Compound; System; Functional; Remark; Activation energy Q for [100] diffusion, formation plus migration, at exact stoichiometry and 300 °C [eV]; sum of formation and migration energies for diffusion across [100], stoichiometric composition at 300 °C [eV]
the Ir vacancy on Si-terminated MnP-type IrSi(011); ideal cut, lowest-energy termination; DFT-PBEsol; "the same calculation in r2SCAN missed its lab check on pure metals' adatoms; the perfect crystal would probably distort at 0 K; a lower path may exist; the crystal distorts easily, so it may depend on the cell; may not be converged with the cell's size"; 3.61; 4.17